Formula & Space group & Functional & Remark & Result \\
\hline
AuGeP & C2 & DFT-r2SCAN & signs depend on the cell's orientation & lattice-mediated part of the Pockels coefficient r32 -0.24 pm/V; lattice-mediated part of the Pockels coefficient r43 0.21 pm/V; lattice-mediated part of the Pockels coefficient r12 -0.72 pm/V; lattice-mediated part of the Pockels coefficient r22 -0.64 pm/V; lattice-mediated part of the Pockels coefficient r61 0.03 pm/V; lattice-mediated part of the Pockels coefficient r63 0.04 pm/V \\
HfOS & P213 & DFT-r2SCAN & signs depend on the cell's orientation & lattice-mediated part of the Pockels coefficient r41 -0.99 pm/V \\
Bi3(TeO6)(BO3) & P63 & DFT-r2SCAN & signs depend on the cell's orientation & lattice-mediated part of the Pockels coefficient r33 4.74 pm/V; lattice-mediated part of the Pockels coefficient r13 3.13 pm/V; lattice-mediated part of the Pockels coefficient r51 1.82 pm/V; lattice-mediated part of the Pockels coefficient r41 -0.84 pm/V \\
ZnBeSe2 & Pmc21 & DFT-r2SCAN & signs depend on the cell's orientation & lattice-mediated part of the Pockels coefficient r33 0.30 pm/V; lattice-mediated part of the Pockels coefficient r23 0.03 pm/V; lattice-mediated part of the Pockels coefficient r42 -0.07 pm/V; lattice-mediated part of the Pockels coefficient r51 0.03 pm/V; lattice-mediated part of the Pockels coefficient r13 -0.14 pm/V \\
InGa2F9 & P321 & DFT-r2SCAN & signs depend on the cell's orientation & lattice-mediated part of the Pockels coefficient r41 -0.33 pm/V; lattice-mediated part of the Pockels coefficient r11 0.05 pm/V \\
ScNbO4 & Pnc2 & DFT-r2SCAN & signs depend on the cell's orientation & lattice-mediated part of the Pockels coefficient r42 5.69 pm/V; lattice-mediated part of the Pockels coefficient r33 5.47 pm/V; lattice-mediated part of the Pockels coefficient r23 4.17 pm/V; lattice-mediated part of the Pockels coefficient r51 2.13 pm/V; lattice-mediated part of the Pockels coefficient r13 1.86 pm/V \\
Sr4OBr6 & P63mc & r2SCAN and r2SCAN+rVV10 & signs depend on the cell's orientation & lattice-mediated part of the Pockels coefficient r51 -0.48 pm/V; lattice-mediated part of the Pockels coefficient r13 -0.17 pm/V; lattice-mediated part of the Pockels coefficient r33 -0.21 pm/V \\
Mg2GaVO6 & R3 & DFT-r2SCAN & signs depend on the cell's orientation & lattice-mediated part of the Pockels coefficient r33 24.9 pm/V; lattice-mediated part of the Pockels coefficient r13 12.9 pm/V; lattice-mediated part of the Pockels coefficient r51 4.88 pm/V; lattice-mediated part of the Pockels coefficient r22 0.87 pm/V; lattice-mediated part of the Pockels coefficient r41 -0.10 pm/V; lattice-mediated part of the Pockels coefficient r11 -0.07 pm/V \\